Calculated properties

A neutral In vacancy in InN [F-43m] (32-atom cell) was studied in PBE, where its average outward breathing displacement of the defect's nearest neighbours equals 0.256 Å and its maximum host-atom displacement equals 0.256 Å.

A Sb atom occupying a Sn lattice site (Sb(Sn)) (10-fold site) in Au₂CdHfSn₂ intermetallic [R3m, No. 160] (1-in-8 replacement) was studied in PET-OMAD-S (machine-learned potential), where its energy of substitution equals 0.42 eV.

Within r²SCAN, a Pb atom occupying a Sb lattice site (Pb(Sb)) in Bi₂SbSe₃ [P3̄m1, No. 164] (1-in-4 replacement) is found to have a N(E) within ~0.4 eV of EF of 0.510 states/eV per atom.

Nb₂CN [P6̄m2, No. 187] was studied in PBE, where its N(E) within ~0.2 eV of EF equals 0.508 states/eV per atom and its mean Fermi velocity ⟨vF⟩ equals 3.645 10⁵ m/s.

Within r²SCAN, the (001) surface of CoIr2 [C2/c] (4.3 Å film) (remark: doubtful) is found to have a maximum site-projected spin moment of 2.078 Bohr magnetons.

Within PET-OMAD-S (machine-learned potential), the (11-20) surface of BaTl2 [P63/mmc] (7.9 Å film) is found to have a surface energy σ of 0.53 J m-2.

A neutral O vacancy (next to 2 Sn and 1 Zr) in ZrSn2GeO8 [I-4] (24-atom cell) was studied in LDA, where its calculated widest band gap in the vicinity of the Fermi level equals 1.320 eV and its calculated E_gap (HOMO-LUMO) equals 1.320 eV.

Within PBE, the (100) surface plane of Be₃Ni intermetallic [I4/mmm, No. 139] (thickness t = 7.8 Å) is found to have a N(E) within ~0.2 eV of EF of 0.308 states/eV per atom.

Within r²SCAN, B₂NP [R3m, No. 160] is found to have a calculated band gap Eg of 0.56 eV.

YFeNi₃Pt intermetallic [P6̄m2, No. 187] was studied in r²SCAN (remark: doubtful: it includes the strain energy of another functional's geometry), where its heat of formation equals -0.36 eV per atom.

Neutral H in an interstitial position (Hᵢ) in niobium molybdenum sulfide NbMoS₄ [P6̄m2, No. 187] (24-site supercell) was studied in PBE+D3(BJ), where its N(E) within ~0.4 eV of EF equals 0.267 states/eV per atom.

Within SevenNet-0+D3(BJ) (machine-learned potential), the strontium hafnium tin oxide Sr₂HfSnO₆ [I4/m, No. 87] is found to have a lowest optical phonon frequency at Γ (imaginary shown as negative) of -80.81 cm^-1.

P substituting for Si (site 1 of 3) in 6H-SiC [P63mc] (1 in 24) was studied in PW91 (remark: doubtful), where its net μ_spin per cell equals 0.250 Bohr magnetons and its maximum site-projected spin moment equals 0.013 Bohr magnetons.

Within PBEsol, a (10-10) film of NiTe (about 14 Å thick) is found to have a cell parameter a of 3.994 Å, a unit-cell edge length b of 5.183 Å, an average nearest-neighbor distance of 2.580 Å and a separation of the outermost nuclei along the surface normal of 12.39 Å.

Within rSCAN, the GeSi₂N₄ (010) surface [P2₁/m, No. 11] (thickness t = 7.4 Å) is found to have an IP of 6.15 eV.

Within PW91, a Bi atom occupying a Sn lattice site (Bi(Sn)) in La₃Sn intermetallic [Pm3̄m, No. 221] (1-in-8 replacement) is found to have a N(E) within ~0.4 eV of EF of 1.239 states/eV per atom.

A neutral Ta-site vacancy (V(Ta)) (site 2 of 3) in hafnium tantalum carbide HfTa₂C₃ [P2/m, No. 10] (vs. pure elements, 24 atoms/cell) was studied in PBE (remark: doubtful: it includes the strain energy of another functional's geometry), where its energy of formation equals 5.18 eV.

Within PBEsol, the B27 TiSi (100) surface (thickness t = 6.5 Å) (remark: doubtful) is found to have a N(E) within ~0.2 eV of EF of 0.598 states/eV per atom.

Within revTPSS, HfTeHF [Pmmm, No. 47] is found to have a N(E) within ~0.4 eV of EF of 0.171 states/eV per atom.

the GeSe₂ (110) surface [I4̄2d, No. 122] (thickness t = 12.8 Å) was studied in HSE06, where its conduction band minimum below the vacuum level equals 4.43 eV.

Within PBEsol, the diamond-cubic Ge (001) surface (14.4 Å thick hydrogen-passivated film) (remark: doubtful: it includes the strain energy of another functional's geometry) is found to have a surface formation energy with respect to the bulk and H₂ molecules of 0.480 J m-2.

Within PBE, the (100) surface of YIrCoSi2 [I-4m2] (7.9 Å film) is found to have a N(E) within ~0.2 eV of EF of 0.687 states/eV per atom.

The (112̄0) surface plane of potassium sodium chloride K₂NaCl₃ [P3̄m1, No. 164] (thickness t = 8.6 Å) was studied in PBE, where its conduction band minimum below the vacuum level equals 1.62 eV.

The (010) surface of Li5AlO4 [Pmmn] (9.6 Å film) was studied in WC, where its conduction band minimum below the vacuum level equals 1.51 eV.